DFT results

wurtzite Al0.67Sc0.33N(0001) capacitor with short-circuited Al(111) electrodes, 8 cation planes thick, ordered alloy with zigzag chains of the rarer cation, fcc Al strained to fit the film, abrupt single-domain model, polarized from bottom to top, with one N vacancy in the layer of cation plane 3 from the bottom, one per 55 Å², neutral cell; r2SCAN+rVV10 (remark: not checked against measurements; an electrode reconstructed); vacancy formation energy (relative to N2 at 0 K, uncorrected): 4.86 eV; number of electrons that the defect gives the bottom electrode's own atoms (Bader): 0.35; number of electrons that the defect gives the top electrode's own atoms (Bader): 0.06